[an optimally tuned hybrid] silica (I4̄2d): calculated energy gap = 10.5 eV [lab value: SiO2 (quartz, P3121): band gap 9.0 eV (approximate)]
[hybrid DFT (HSE06)] MgGeTeO6 (P42nm): calculated energy gap = 3.2 eV